Relaxed structures from a DFT study of Si on C's site at the C core of the basal 90° Shockley partial in SiC (P63mc)

They can include metastable forms and reference structures, such as a clean host or a free molecule. Learned potentials proposed many of the starting structures, and made any amorphous part.

The defect in the dipole's cell (C447Si449), relaxed in r2SCAN:
896
Lattice="19.5304 -20.1947 -1.4829 17.7455 20.1947 1.5496 0 0 12.3107" pbc="T T T"
C 19.091 -17.971 -0.015
Si 20.885 -17.343 -0.007
C 15.686 -15.427 -0.006
C 20.976 -15.45 0.009
Si 17.458 -14.802 0.003
Si 22.766 -14.818 0.019
C 17.498 -12.91 0.02
C 22.811 -12.915 0.035
Si 15.736 -12.278 0.017
Si 21.038 -12.283 0.03
C 10.431 -10.416 0.022
C 15.739 -10.401 0.03
C 21.052 -10.39 0.042
Si 13.966 -9.783 0.029
Si 19.273 -9.76 0.039
C 8.653 -7.949 0.013
C 13.949 -7.908 0.042
Si 10.429 -7.359 0.04
Si 15.706 -7.267 0.047
C 31.813 -5.319 0.032
Si 6.935 -4.861 0.011
Si 28.182 -4.575 0.036
C 6.997 -2.99 0.002
C 33.732 -2.814 0.004
C 28.172 -2.602 0.002
Si 10.397 -2.421 0.045
Si 5.319 -2.253 -0.048
Si 31.964 -2.152 -0.016
Si 26.384 -12.305 0.052
C 26.398 -10.391 0.055
Si 24.619 -9.742 0.052
C 19.256 -7.866 0.052
C 24.618 -7.828 0.063
C 29.974 -7.826 0.052
Si 21.026 -7.23 0.06
Si 26.402 -7.175 0.065
C 10.429 -5.512 0.058
C 15.664 -5.39 0.063
C 20.978 -5.34 0.076
C 26.388 -5.255 0.078
Si 12.169 -4.834 0.054
Si 17.409 -4.734 0.071
Si 22.745 -4.692 0.087
C 12.142 -2.968 0.067
C 17.309 -2.845 0.088
C 22.633 -2.8 0.115
Si 15.518 -2.231 0.093
Si 20.807 -2.189 0.104
Si 26.23 -2.075 0.128
C 15.334 -0.346 0.099
C 20.593 -0.305 0.121
Si 18.788 0.318 0.104
Si 13.506 0.236 0.15
Si 24.053 0.37 0.185
C 25.846 -0.22 0.295
C 29.62 -0.196 1.305
Si 31.407 0.385 1.431
Si 18.235 -17.334 1.526
C 18.323 -15.443 1.541
Si 14.83 -14.778 1.535
Si 7.778 -7.342 1.549
C 7.794 -5.483 1.544
C 4.417 -2.871 1.491
C 30.999 -2.761 1.536
Si 7.866 -2.303 1.51
Si 2.69 -2.215 1.486
Si 34.663 -2.188 1.538
Si 29.209 -2.052 1.502
C 7.991 -0.399 1.457
C 2.863 -0.316 1.461
C 34.869 -0.294 1.502
Si 4.652 0.307 1.464
Si 36.667 0.332 1.522
C 4.893 2.198 1.483
C 31.582 2.273 1.504
Si 6.719 2.834 1.519
Si 33.354 2.88 1.522
Si 28.165 3.021 1.526
C 6.793 4.72 1.527
C 28.178 4.869 1.542
Si 29.947 5.45 1.542
C 12.205 9.772 1.548
Si 10.43 10.437 1.543
C 15.799 12.305 1.534
C 21.1 12.283 1.544
Si 17.583 12.928 1.535
Si 22.872 12.886 1.548
Si 12.242 12.972 1.53
C 17.642 14.822 1.519
C 22.907 14.763 1.534
Si 14.097 15.482 1.511
Si 19.432 15.451 1.519
C 19.547 17.35 1.495
Si 17.801 17.994 1.49
C 23.641 -15.458 1.561
Si 20.103 -14.81 1.55
C 14.856 -12.896 1.552
C 20.149 -12.912 1.565
C 25.48 -12.925 1.59
Si 13.091 -12.273 1.551
Si 18.381 -12.283 1.562
Si 23.705 -12.283 1.579
C 13.09 -10.409 1.564
C 18.39 -10.396 1.575
C 23.723 -10.382 1.588
Si 11.316 -9.807 1.565
Si 16.616 -9.768 1.572
Si 21.941 -9.75 1.585
Si 27.292 -9.743 1.596
C 11.309 -7.947 1.575
C 16.596 -7.881 1.586
C 21.932 -7.849 1.597
C 27.298 -7.817 1.601
Si 13.063 -7.301 1.583
Si 18.358 -7.245 1.593
Si 23.71 -7.207 1.604
Si 29.081 -7.171 1.59
C 13.034 -5.432 1.6
C 18.308 -5.36 1.609
C 23.672 -5.31 1.621
C 29.095 -5.236 1.577
Si 9.55 -4.867 1.578
Si 14.773 -4.764 1.604
Si 20.064 -4.715 1.619
Si 30.925 -4.661 1.567
Si 25.451 -4.644 1.627
C 9.565 -2.995 1.596
C 14.684 -2.889 1.621
C 19.952 -2.824 1.639
Si 12.9 -2.26 1.62
Si 18.145 -2.206 1.633
C 12.671 -0.451 1.63
C 17.947 -0.322 1.645
Si 16.129 0.294 1.647
C 10.337 2.039 1.595
C 15.939 2.19 1.618
C 21.254 2.229 1.631
C 26.43 2.39 1.635
Si 12.233 2.665 1.602
Si 17.7 2.829 1.617
Si 22.989 2.877 1.636
C 12.198 4.615 1.579
C 17.613 4.72 1.597
C 22.922 4.762 1.605
Si 8.613 5.297 1.556
Si 13.996 5.296 1.584
Si 19.377 5.361 1.598
Si 24.664 5.432 1.594
C 8.63 7.225 1.55
C 13.98 7.217 1.569
C 19.338 7.255 1.58
C 24.644 7.303 1.577
C 29.954 7.319 1.559
Si 12.198 7.855 1.561
Si 17.556 7.873 1.574
Si 22.87 7.895 1.579
Si 28.18 7.921 1.562
C 17.55 9.767 1.557
C 22.858 9.769 1.567
Si 15.775 10.401 1.55
Si 21.089 10.396 1.56
Si 26.4 10.382 1.569
C 25.359 -2.746 1.663
Si 23.496 -2.156 1.659
C 23.229 -0.278 1.71
Si 9.857 0.153 1.652
Si 21.43 0.338 1.665
Si 26.626 0.546 1.876
Si 28.831 0.548 2.807
C 6.993 -2.967 3.032
Si 5.297 -2.255 3.034
C 5.446 -0.35 3.006
C 32.232 -0.265 2.985
Si 2.027 0.323 3.011
Si 7.224 0.253 2.962
Si 34.028 0.347 3.036
C 2.214 2.215 3.019
C 29.006 2.395 3.044
Si 4.02 2.841 3.029
Si 30.764 2.943 3.05
C 16.889 17.361 3.034
C 19.089 -17.971 3.067
Si 20.881 -17.341 3.078
C 15.685 -15.426 3.071
C 20.973 -15.448 3.09
Si 17.457 -14.802 3.081
Si 22.762 -14.816 3.101
C 17.498 -12.91 3.097
C 22.809 -12.913 3.114
Si 15.735 -12.278 3.094
Si 21.037 -12.282 3.108
Si 26.384 -12.302 3.132
C 10.43 -10.416 3.099
C 15.738 -10.4 3.108
C 21.052 -10.389 3.12
C 26.399 -10.388 3.134
Si 13.966 -9.781 3.106
Si 19.273 -9.76 3.117
Si 24.619 -9.741 3.13
C 8.653 -7.947 3.09
C 13.949 -7.905 3.118
C 19.256 -7.866 3.13
C 24.618 -7.827 3.141
C 29.974 -7.826 3.129
Si 10.423 -7.341 3.104
Si 15.705 -7.264 3.127
Si 21.027 -7.23 3.138
Si 26.402 -7.175 3.143
C 10.412 -5.483 3.115
C 15.659 -5.385 3.144
C 31.813 -5.319 3.109
Si 6.934 -4.84 3.063
Si 12.145 -4.807 3.134
Si 17.403 -4.731 3.149
Si 28.182 -4.575 3.114
C 33.733 -2.814 3.083
C 28.173 -2.602 3.079
Si 31.965 -2.152 3.062
C 7.587 2.139 3.051
C 13.213 2.138 3.146
C 34.198 2.237 3.061
Si 9.475 2.693 3.132
Si 14.998 2.793 3.142
C 9.499 4.627 3.112
C 14.923 4.691 3.127
C 20.277 4.737 3.141
C 25.546 4.833 3.134
C 30.81 4.815 3.076
Si 11.305 5.275 3.112
Si 16.7 5.341 3.128
Si 5.91 5.362 3.065
Si 22.031 5.382 3.14
Si 27.3 5.467 3.091
C 11.303 7.208 3.099
C 16.666 7.243 3.113
C 21.996 7.269 3.12
C 27.295 7.327 3.099
Si 9.528 7.865 3.091
Si 14.878 7.859 3.104
Si 20.219 7.882 3.116
Si 25.521 7.915 3.113
C 9.536 9.788 3.082
C 14.88 9.763 3.089
C 20.208 9.767 3.1
C 25.513 9.776 3.108
Si 13.104 10.411 3.084
Si 18.437 10.4 3.093
Si 23.741 10.39 3.103
C 13.126 12.324 3.071
C 18.457 12.297 3.077
C 23.746 12.267 3.09
Si 14.919 12.94 3.069
Si 20.233 12.917 3.079
C 14.974 14.838 3.054
C 20.285 14.808 3.064
Si 22.064 15.423 3.066
Si 16.775 15.462 3.054
C 20.978 -5.34 3.154
C 26.388 -5.255 3.155
Si 22.746 -4.692 3.165
C 12.083 -2.925 3.16
C 17.294 -2.841 3.167
C 22.633 -2.799 3.193
Si 10.319 -2.366 3.193
Si 15.493 -2.224 3.16
Si 20.807 -2.188 3.181
Si 26.231 -2.075 3.205
C 15.264 -0.343 3.185
C 20.594 -0.305 3.199
Si 13.38 0.236 3.158
Si 18.788 0.319 3.18
C 18.611 2.212 3.158
C 23.87 2.261 3.182
Si 20.36 2.85 3.163
Si 25.571 2.972 3.171
Si 24.055 0.37 3.263
C 25.848 -0.22 3.372
C 9.755 -0.557 3.501
C 8.221 -0.556 4.263
C 29.619 -0.196 4.382
Si 4.662 0.305 4.547
Si 31.407 0.385 4.509
Si 18.232 -17.332 4.605
C 23.642 -15.458 4.64
C 18.321 -15.441 4.619
Si 14.829 -14.778 4.612
Si 20.1 -14.808 4.629
C 14.856 -12.896 4.63
C 20.147 -12.911 4.643
Si 13.09 -12.272 4.628
Si 18.38 -12.282 4.639
C 13.088 -10.407 4.64
Si 11.315 -9.803 4.637
Si 16.616 -9.768 4.65
C 11.305 -7.939 4.642
Si 7.771 -7.344 4.622
C 7.782 -5.486 4.611
Si 30.925 -4.661 4.645
C 4.418 -2.879 4.577
C 30.999 -2.761 4.613
Si 7.871 -2.389 4.557
Si 2.692 -2.216 4.571
Si 34.662 -2.188 4.619
Si 29.209 -2.052 4.58
C 2.866 -0.316 4.556
C 34.867 -0.294 4.585
Si 36.664 0.332 4.608
C 4.892 2.198 4.569
C 31.582 2.273 4.582
Si 6.729 2.805 4.581
Si 33.354 2.881 4.6
Si 28.165 3.021 4.603
C 6.796 4.704 4.604
C 28.178 4.869 4.619
Si 8.613 5.296 4.64
Si 29.947 5.45 4.619
C 8.629 7.226 4.631
C 13.988 7.231 4.647
C 29.954 7.319 4.637
Si 12.201 7.857 4.636
Si 17.556 7.874 4.649
Si 28.18 7.922 4.64
C 12.205 9.773 4.624
C 17.549 9.767 4.633
C 22.858 9.77 4.643
Si 10.43 10.438 4.62
Si 15.775 10.401 4.626
Si 21.09 10.397 4.637
Si 26.401 10.384 4.645
C 15.798 12.305 4.611
C 21.101 12.285 4.621
Si 17.582 12.928 4.612
Si 22.874 12.89 4.624
Si 12.242 12.972 4.607
C 17.64 14.822 4.597
C 22.907 14.769 4.61
Si 19.429 15.449 4.6
Si 14.098 15.482 4.589
C 19.541 17.348 4.581
Si 17.796 17.993 4.573
C 17.976 19.89 4.552
C 25.481 -12.929 4.667
Si 23.706 -12.284 4.657
C 18.39 -10.396 4.652
C 23.724 -10.382 4.666
Si 21.942 -9.751 4.662
Si 27.292 -9.741 4.674
C 16.596 -7.881 4.662
C 21.932 -7.849 4.675
C 27.298 -7.815 4.679
Si 13.06 -7.297 4.654
Si 18.359 -7.245 4.669
Si 23.71 -7.207 4.682
Si 29.081 -7.17 4.667
C 13.026 -5.424 4.67
C 18.308 -5.359 4.685
C 23.673 -5.309 4.698
C 29.095 -5.236 4.655
Si 9.548 -4.903 4.664
Si 14.762 -4.755 4.679
Si 20.064 -4.714 4.695
Si 25.451 -4.644 4.704
C 9.555 -3.072 4.712
C 14.66 -2.864 4.699
C 19.95 -2.823 4.714
C 25.36 -2.745 4.74
Si 12.87 -2.263 4.706
Si 18.142 -2.203 4.704
Si 23.498 -2.156 4.736
C 17.94 -0.318 4.714
Si 16.12 0.3 4.703
Si 21.433 0.338 4.74
C 10.486 2.096 4.69
C 15.936 2.195 4.686
C 21.255 2.23 4.707
C 26.43 2.39 4.712
Si 12.294 2.757 4.677
Si 17.7 2.832 4.689
Si 22.99 2.878 4.713
C 12.228 4.663 4.658
C 17.613 4.722 4.672
C 22.923 4.762 4.682
Si 14.015 5.321 4.66
Si 19.378 5.362 4.674
Si 24.664 5.433 4.671
C 19.338 7.256 4.656
C 24.643 7.303 4.654
Si 22.87 7.896 4.656
C 12.555 -0.385 4.763
C 23.232 -0.278 4.787
Si 10.68 0.199 4.877
Si 26.627 0.546 4.954
Si 7.471 0.219 5.879
Si 28.831 0.548 5.885
C 5.598 -0.353 6.02
C 19.088 -17.969 6.144
C 15.684 -15.426 6.149
Si 6.939 -4.851 6.141
C 7.009 -2.976 6.114
Si 5.327 -2.253 6.098
Si 31.964 -2.152 6.141
C 32.23 -0.265 6.063
Si 2.041 0.325 6.095
Si 34.024 0.348 6.115
C 7.666 2.119 6.086
C 2.218 2.218 6.101
C 34.196 2.238 6.139
C 29.006 2.395 6.121
Si 4.027 2.841 6.104
Si 30.764 2.943 6.127
Si 5.914 5.356 6.136
C 13.126 12.326 6.148
Si 14.919 12.94 6.147
C 14.974 14.838 6.132
C 20.285 14.806 6.142
Si 22.065 15.42 6.145
Si 16.775 15.462 6.133
C 16.888 17.361 6.116
Si 20.881 -17.338 6.153
C 20.972 -15.446 6.167
Si 17.456 -14.801 6.159
Si 22.762 -14.815 6.176
C 17.497 -12.909 6.175
C 22.809 -12.913 6.191
Si 15.735 -12.278 6.172
Si 21.036 -12.281 6.186
Si 26.386 -12.302 6.207
C 10.43 -10.416 6.173
C 15.738 -10.4 6.184
C 21.052 -10.388 6.197
C 26.399 -10.389 6.21
Si 13.966 -9.782 6.181
Si 19.273 -9.76 6.194
Si 24.619 -9.741 6.208
C 8.652 -7.951 6.163
C 13.949 -7.905 6.19
C 19.257 -7.865 6.206
C 24.619 -7.827 6.218
C 29.974 -7.824 6.207
Si 10.427 -7.356 6.183
Si 15.704 -7.263 6.2
Si 21.027 -7.23 6.215
Si 26.402 -7.174 6.221
C 10.42 -5.507 6.198
C 15.658 -5.381 6.214
C 20.979 -5.34 6.23
C 26.388 -5.255 6.233
C 31.813 -5.319 6.187
Si 12.151 -4.821 6.213
Si 17.405 -4.731 6.223
Si 22.746 -4.692 6.242
Si 28.182 -4.575 6.192
C 12.095 -2.937 6.246
C 17.297 -2.839 6.239
C 33.731 -2.814 6.162
C 28.173 -2.602 6.157
Si 15.502 -2.224 6.233
C 15.283 -0.338 6.246
Si 18.793 0.321 6.248
C 13.25 2.167 6.223
C 18.612 2.214 6.232
Si 9.544 2.699 6.201
Si 15.026 2.813 6.221
Si 20.361 2.851 6.239
Si 25.57 2.972 6.248
C 9.521 4.632 6.188
C 14.936 4.707 6.204
C 20.277 4.738 6.217
C 25.546 4.833 6.211
C 30.81 4.815 6.154
Si 11.319 5.295 6.191
Si 16.71 5.35 6.206
Si 22.031 5.383 6.216
Si 27.3 5.467 6.168
C 11.308 7.219 6.178
C 16.671 7.249 6.191
C 21.997 7.269 6.197
C 27.295 7.327 6.176
Si 9.529 7.87 6.168
Si 14.884 7.868 6.182
Si 20.22 7.883 6.193
Si 25.52 7.914 6.189
C 9.537 9.791 6.16
C 14.881 9.769 6.167
C 20.208 9.767 6.177
C 25.512 9.775 6.184
Si 13.104 10.413 6.161
Si 18.437 10.4 6.17
Si 23.74 10.389 6.18
C 18.457 12.297 6.154
C 23.742 12.263 6.167
Si 20.233 12.916 6.157
C 22.634 -2.799 6.269
Si 10.33 -2.403 6.275
Si 20.809 -2.187 6.255
Si 26.231 -2.075 6.283
C 20.596 -0.304 6.271
Si 13.457 0.272 6.256
Si 24.055 0.37 6.34
C 23.869 2.261 6.259
C 25.848 -0.22 6.45
C 9.902 -0.565 6.566
C 8.327 -0.549 7.301
C 29.618 -0.196 7.461
C 4.44 -2.87 7.65
Si 7.908 -2.391 7.63
Si 2.711 -2.214 7.645
C 2.934 -0.316 7.62
Si 4.768 0.301 7.583
Si 31.405 0.385 7.587
C 4.929 2.193 7.632
Si 6.765 2.796 7.621
C 17.984 19.891 7.637
Si 18.232 -17.331 7.681
C 23.646 -15.461 7.709
C 18.321 -15.44 7.697
Si 14.83 -14.778 7.69
Si 20.1 -14.807 7.706
C 14.857 -12.897 7.708
C 20.147 -12.91 7.721
C 25.482 -12.932 7.739
Si 13.092 -12.275 7.706
Si 18.38 -12.282 7.717
Si 23.707 -12.285 7.732
C 13.091 -10.411 7.717
C 18.39 -10.395 7.729
C 23.725 -10.383 7.743
Si 11.317 -9.812 7.714
Si 16.615 -9.768 7.726
Si 21.942 -9.751 7.74
C 11.311 -7.954 7.717
C 16.596 -7.88 7.737
Si 7.773 -7.355 7.699
Si 13.064 -7.306 7.73
Si 18.359 -7.245 7.746
Si 29.081 -7.17 7.745
C 7.79 -5.499 7.686
C 13.038 -5.436 7.743
C 29.095 -5.236 7.733
Si 9.557 -4.925 7.742
Si 30.925 -4.661 7.723
C 30.997 -2.76 7.691
Si 34.662 -2.188 7.696
Si 29.208 -2.052 7.658
C 34.866 -0.293 7.661
Si 36.663 0.334 7.684
C 31.581 2.273 7.66
Si 33.352 2.881 7.678
Si 28.165 3.021 7.681
C 6.812 4.696 7.668
C 12.243 4.677 7.736
C 28.178 4.869 7.697
Si 8.626 5.299 7.711
Si 14.027 5.332 7.739
Si 24.664 5.432 7.749
Si 29.947 5.45 7.697
C 8.633 7.227 7.707
C 13.993 7.24 7.724
C 19.341 7.258 7.734
C 24.644 7.303 7.732
C 29.954 7.318 7.714
Si 12.205 7.865 7.715
Si 17.559 7.877 7.728
Si 22.869 7.895 7.733
Si 28.18 7.921 7.716
C 12.207 9.778 7.702
C 17.55 9.769 7.712
C 22.857 9.768 7.72
Si 10.431 10.44 7.697
Si 15.776 10.404 7.705
Si 21.089 10.396 7.714
Si 26.4 10.381 7.721
C 15.799 12.307 7.689
C 21.101 12.284 7.699
Si 17.583 12.928 7.69
Si 22.874 12.887 7.702
Si 12.242 12.973 7.685
C 17.642 14.822 7.676
C 22.91 14.765 7.689
Si 19.431 15.449 7.678
Si 14.097 15.482 7.667
C 19.545 17.348 7.664
Si 17.8 17.993 7.654
Si 27.292 -9.741 7.751
C 21.932 -7.849 7.752
C 27.298 -7.815 7.757
Si 23.71 -7.207 7.759
C 18.309 -5.36 7.76
C 23.672 -5.309 7.776
Si 14.772 -4.761 7.755
Si 20.066 -4.715 7.771
Si 25.451 -4.644 7.782
C 9.576 -3.091 7.791
C 14.685 -2.869 7.773
C 19.954 -2.824 7.789
C 25.359 -2.745 7.818
Si 12.908 -2.271 7.78
Si 18.15 -2.205 7.778
Si 23.497 -2.156 7.813
C 12.662 -0.38 7.823
C 17.957 -0.319 7.782
Si 16.153 0.305 7.771
Si 21.431 0.338 7.817
C 10.532 2.092 7.766
C 15.951 2.2 7.763
C 21.253 2.23 7.785
C 26.43 2.39 7.79
Si 12.328 2.776 7.758
Si 17.711 2.836 7.767
Si 22.989 2.878 7.791
C 17.619 4.726 7.75
C 22.922 4.762 7.76
Si 19.382 5.365 7.752
C 23.23 -0.278 7.864
Si 10.824 0.196 7.936
Si 26.626 0.546 8.033
Si 7.527 0.298 8.904
Si 28.83 0.549 8.964
C 5.675 -0.354 9.115
C 32.229 -0.265 9.141
C 19.091 -17.969 9.217
Si 20.886 -17.341 9.224
C 15.685 -15.426 9.227
C 20.975 -15.448 9.242
Si 17.457 -14.801 9.237
Si 22.766 -14.818 9.25
Si 15.735 -12.278 9.25
C 8.653 -7.953 9.244
Si 6.944 -4.868 9.212
C 7.026 -2.988 9.178
C 33.731 -2.814 9.238
C 28.172 -2.602 9.235
Si 5.351 -2.256 9.177
Si 31.963 -2.152 9.218
Si 2.057 0.326 9.151
Si 34.024 0.348 9.192
C 2.226 2.218 9.167
C 7.696 2.154 9.16
C 34.196 2.238 9.216
C 29.006 2.395 9.199
Si 4.037 2.838 9.168
Si 30.763 2.943 9.205
C 30.81 4.815 9.231
Si 5.918 5.352 9.204
Si 27.3 5.467 9.246
Si 9.531 7.872 9.245
C 9.537 9.793 9.237
C 14.882 9.771 9.246
Si 13.105 10.414 9.24
Si 18.438 10.401 9.249
C 13.126 12.326 9.227
C 18.458 12.298 9.233
C 23.743 12.26 9.245
Si 14.919 12.941 9.226
Si 20.235 12.917 9.234
C 14.974 14.838 9.21
C 20.291 14.808 9.22
Si 22.072 15.423 9.221
Si 16.775 15.462 9.211
C 16.888 17.36 9.193
C 17.498 -12.909 9.253
C 22.811 -12.915 9.267
Si 21.037 -12.282 9.263
Si 26.385 -12.303 9.282
C 10.431 -10.416 9.254
C 15.739 -10.401 9.262
C 21.053 -10.389 9.275
C 26.399 -10.389 9.287
Si 13.966 -9.785 9.259
Si 19.273 -9.76 9.272
Si 24.619 -9.742 9.285
C 13.95 -7.909 9.269
C 19.256 -7.866 9.284
C 24.618 -7.827 9.296
C 29.974 -7.825 9.285
Si 10.433 -7.374 9.257
Si 15.706 -7.266 9.278
Si 21.027 -7.23 9.292
Si 26.402 -7.175 9.299
C 10.436 -5.534 9.265
C 15.664 -5.386 9.291
C 20.978 -5.34 9.308
C 26.388 -5.255 9.311
C 31.812 -5.319 9.265
Si 12.168 -4.84 9.288
Si 17.411 -4.734 9.301
Si 22.746 -4.692 9.319
Si 28.182 -4.575 9.27
C 12.139 -2.963 9.312
C 17.312 -2.843 9.315
C 22.634 -2.799 9.347
Si 10.386 -2.436 9.332
Si 15.526 -2.229 9.311
Si 20.809 -2.188 9.334
C 15.345 -0.341 9.311
C 20.596 -0.305 9.35
Si 13.555 0.277 9.32
Si 18.793 0.32 9.329
C 13.271 2.171 9.303
C 18.611 2.213 9.313
C 23.868 2.261 9.337
Si 9.587 2.713 9.271
Si 15.041 2.82 9.302
Si 20.361 2.851 9.319
Si 25.57 2.972 9.326
C 9.533 4.639 9.26
C 14.943 4.712 9.283
C 20.277 4.738 9.297
C 25.546 4.833 9.289
Si 11.328 5.305 9.269
Si 16.715 5.353 9.285
Si 22.031 5.382 9.295
C 11.311 7.225 9.255
C 16.674 7.252 9.269
C 21.997 7.269 9.276
C 27.296 7.327 9.254
Si 14.887 7.871 9.262
Si 20.22 7.882 9.272
Si 25.521 7.913 9.267
C 20.208 9.767 9.256
C 25.513 9.774 9.262
Si 23.739 10.386 9.258
Si 26.23 -2.075 9.361
Si 24.053 0.37 9.418
C 10.189 -0.562 9.51
C 25.846 -0.22 9.528
C 29.618 -0.196 10.539
C 4.441 -2.867 10.72
Si 2.709 -2.213 10.714
Si 29.208 -2.052 10.736
C 2.917 -0.315 10.677
C 34.869 -0.293 10.735
Si 4.737 0.307 10.655
Si 31.405 0.385 10.665
C 4.92 2.196 10.699
C 31.581 2.273 10.738
Si 6.747 2.805 10.707
C 6.807 4.701 10.738
Si 14.097 15.482 10.745
C 19.55 17.349 10.733
Si 17.804 17.994 10.726
C 17.995 19.892 10.7
Si 18.235 -17.333 10.757
C 23.646 -15.462 10.787
C 18.323 -15.442 10.774
Si 14.83 -14.778 10.768
Si 20.103 -14.81 10.782
C 14.857 -12.897 10.785
C 20.149 -12.912 10.798
C 25.482 -12.932 10.816
Si 13.092 -12.274 10.784
Si 18.381 -12.283 10.795
Si 23.707 -12.286 10.81
C 13.091 -10.409 10.796
C 18.39 -10.396 10.807
C 23.724 -10.384 10.82
Si 11.317 -9.809 10.797
Si 16.616 -9.769 10.804
Si 21.942 -9.751 10.818
Si 27.292 -9.743 10.829
C 11.309 -7.948 10.805
C 16.596 -7.882 10.816
C 21.932 -7.849 10.83
C 27.298 -7.816 10.834
Si 7.771 -7.353 10.781
Si 13.066 -7.31 10.812
Si 18.359 -7.246 10.825
Si 23.71 -7.207 10.837
Si 29.081 -7.17 10.823
C 7.787 -5.493 10.775
C 13.043 -5.444 10.825
C 18.309 -5.361 10.84
C 29.094 -5.236 10.811
Si 9.579 -4.967 10.81
Si 14.78 -4.768 10.835
Si 30.924 -4.661 10.8
C 9.619 -3.162 10.835
C 14.71 -2.88 10.85
C 30.997 -2.761 10.769
Si 7.895 -2.559 10.761
Si 34.663 -2.188 10.771
Si 8.762 -0.511 10.817
Si 36.668 0.334 10.753
C 10.551 2.102 10.836
C 15.945 2.195 10.85
Si 12.339 2.791 10.841
Si 33.353 2.881 10.756
Si 28.165 3.021 10.759
C 12.247 4.684 10.814
C 17.616 4.724 10.831
C 22.922 4.762 10.838
C 28.178 4.869 10.774
Si 8.621 5.303 10.781
Si 14.029 5.333 10.819
Si 19.38 5.363 10.832
Si 24.664 5.432 10.827
Si 29.947 5.45 10.775
C 8.631 7.23 10.781
C 13.994 7.239 10.801
C 19.34 7.257 10.813
C 24.644 7.302 10.81
C 29.954 7.318 10.792
Si 12.205 7.862 10.795
Si 17.558 7.876 10.808
Si 22.87 7.895 10.812
Si 28.181 7.921 10.795
C 12.206 9.776 10.781
C 17.55 9.769 10.791
C 22.858 9.767 10.799
Si 10.43 10.439 10.776
Si 15.776 10.403 10.785
Si 21.089 10.396 10.793
Si 26.4 10.379 10.801
C 15.8 12.306 10.768
C 21.101 12.284 10.777
Si 17.584 12.928 10.768
Si 22.874 12.885 10.78
Si 12.242 12.972 10.763
C 17.644 14.822 10.753
C 22.913 14.764 10.765
Si 19.434 15.45 10.754
C 23.672 -5.31 10.854
Si 20.066 -4.716 10.85
Si 25.45 -4.644 10.86
C 19.955 -2.824 10.87
C 25.359 -2.745 10.896
Si 12.944 -2.287 10.853
Si 18.151 -2.207 10.862
Si 23.496 -2.156 10.892
C 12.816 -0.394 10.865
C 17.959 -0.321 10.868
C 23.228 -0.279 10.943
Si 11.082 0.224 10.924
Si 16.154 0.3 10.868
Si 21.429 0.337 10.898
C 21.252 2.229 10.864
C 26.43 2.391 10.868
Si 17.706 2.833 10.851
Si 22.989 2.877 10.869
Si 26.625 0.546 11.11
Si 28.83 0.548 12.042
C 5.508 -0.341 12.211
C 32.232 -0.265 12.217
Si 2.045 0.324 12.223
C 2.223 2.215 12.243
Si 4.032 2.837 12.247
C 10.146 -0.58 12.251
Si 34.027 0.348 12.267
Si 7.241 0.382 12.33
C 7.604 2.211 12.277
C 34.198 2.238 12.293
C 29.006 2.395 12.277
Si 9.512 2.712 12.336
Si 30.764 2.943 12.283
C 9.509 4.638 12.326
C 30.81 4.815 12.309
Si 11.312 5.287 12.348
Si 5.917 5.353 12.284
Si 27.3 5.467 12.324
C 11.306 7.214 12.333
C 16.668 7.246 12.348
C 27.296 7.327 12.332
Si 9.529 7.867 12.322
Si 14.881 7.863 12.343
Si 20.219 7.882 12.35
Si 25.521 7.913 12.346
C 9.536 9.79 12.315
C 14.88 9.765 12.326
C 20.208 9.767 12.334
C 25.513 9.774 12.341
Si 13.104 10.412 12.319
Si 18.438 10.401 12.327
Si 23.739 10.386 12.336
C 13.126 12.325 12.305
C 18.459 12.298 12.311
C 23.742 12.26 12.323
Si 14.919 12.94 12.303
Si 20.235 12.917 12.312
C 14.974 14.838 12.287
C 20.292 14.809 12.296
Si 22.074 15.423 12.298
Si 16.775 15.462 12.287
C 16.889 17.361 12.266
C 13.239 2.141 12.39
C 18.61 2.211 12.394
C 23.869 2.26 12.415
Si 15.014 2.801 12.389
Si 20.359 2.849 12.398
Si 25.57 2.972 12.404
C 14.931 4.697 12.363
C 20.277 4.736 12.375
C 25.546 4.833 12.367
Si 16.706 5.345 12.366
Si 22.031 5.382 12.373
C 21.996 7.268 12.354
C 17.988 19.891 13.774
